DFT results

* Nb-Ni-Co compound NbNiCo$_2$ (space group P4/mmm), in the NbRhCo$_2$ lattice: LDA (VWN) D(E) averaged from about 0.2 eV below to about 0.2 eV above E$_F$ 0.803 states/eV per atom, average electron speed at the Fermi level 2.139 10⁵ m/s, spin polarization around the Fermi energy -52.49 %, largest local magnetic moment (spin contribution) 0.391 μB
* V3Ge (space group Pm-3m), on the lattice of Nb3Ge: LDA D(E) averaged from about 0.2 eV below to about 0.2 eV above E$_F$ 1.482 states/eV per atom
* Ti-W-Al compound TiWAl$_2$ (space group Pmmm), +4.5% [001]/[010] shear strain: rev-vdW-DF2 D(E) averaged from about 0.2 eV below to about 0.2 eV above E$_F$ 0.528 states/eV per atom, average electron speed at the Fermi level 4.126 10⁵ m/s
* AlSbP$_2$Br$_2$ (space group P2/m): GGA-PBEsol D(E) averaged from about 0.2 eV below to about 0.2 eV above E$_F$ 0.235 states/eV per atom
* BaSrRu$_2$O$_6$ (barium strontium ruthenium oxide) (space group Imm2): GGA-PBE D(E) averaged from about 0.2 eV below to about 0.2 eV above E$_F$ 0.384 states/eV per atom, spin polarization around the Fermi energy -41.96 %, largest local magnetic moment (spin contribution) 1.331 μB
* Zr-Ti-Ir compound ZrTiIr$_4$ (space group F-43m): rev-vdW-DF2 D(E) averaged from about 0.2 eV below to about 0.2 eV above E$_F$ 1.077 states/eV per atom
* Nb-W-Mo compound NbW$_2$Mo$_2$ (space group Fmmm), ε$_{biax}$ = +2% in the (100) plane, all other strains zero: GGA-PBEsol D(E) averaged from about 0.2 eV below to about 0.2 eV above E$_F$ 0.503 states/eV per atom, ΔE vs. the undeformed cell 23.67 meV per atom, mean in-plane stress (negative in compression) 11.83 GPa
* Na-Au compound NaAu$_2$ (space group Fd-3m), under 7.5 GPa pressure: GGA-PBEsol (remark: doubtful) D(E) averaged from about 0.2 eV below to about 0.2 eV above E$_F$ 0.214 states/eV per atom
* Nb$_2$Se$_5$ (niobium selenide) (space group P2/m): GGA-PBE D(E) averaged from about 0.2 eV below to about 0.2 eV above E$_F$ 0.646 states/eV per atom
* RuNiSi4 (space group R-3m): r²SCAN D(E) averaged from about 0.2 eV below to about 0.2 eV above E$_F$ 0.341 states/eV per atom
* VCrCN (space group P4/mmm): GGA-PBEsol D(E) averaged from about 0.2 eV below to about 0.2 eV above E$_F$ 0.867 states/eV per atom, average electron speed at the Fermi level 2.913 10⁵ m/s, spin polarization around the Fermi energy 24.69 %, modulus of rigidity (Hill average) 167.2 GPa, polycrystalline Young's modulus (Hill) 421.8 GPa, elastic stiffness constant C$_{11}$ 472.4 GPa
* Ga$_4$SbP$_4$As (space group R3m), in the Ga$_4$AlP$_4$As lattice: r²SCAN D(E) averaged from about 0.2 eV below to about 0.2 eV above E$_F$ 0.293 states/eV per atom
* W4Mo (space group R-3m): GGA-PBEsol D(E) averaged from about 0.2 eV below to about 0.2 eV above E$_F$ 0.459 states/eV per atom
* VMnP (vanadium manganese phosphide) (space group P4/nmm): r²SCAN (remark: doubtful) D(E) averaged from about 0.2 eV below to about 0.2 eV above E$_F$ 0.757 states/eV per atom, spin polarization around the Fermi energy -52.15 %, largest local magnetic moment (spin contribution) 2.094 μB
* Ti$_2$TaHfSi$_4$ (titanium tantalum hafnium silicide) (space group Pmmm): SCAN D(E) averaged from about 0.2 eV below to about 0.2 eV above E$_F$ 0.501 states/eV per atom
* Ti$_3$InN$_4$ (titanium indium nitride) (space group Pm-3m): r²SCAN D(E) averaged from about 0.2 eV below to about 0.2 eV above E$_F$ 0.463 states/eV per atom, polycrystalline Young's modulus (Hill) 373.6 GPa, elastic stiffness constant C$_{11}$ 445.0 GPa, elastic stiffness constant C$_{12}$ 166.4 GPa, elastic stiffness constant C$_{44}$ 154.6 GPa